First-principles data

We ran r2SCAN+rVV10 on the S_Se defect (site 2 of 2) in NaCrSe₂ in R3m, No. 160 (1 in 14) and found that its net spin moment of the cell is 21 μB and its largest spin moment on one atom is 3.085 μB.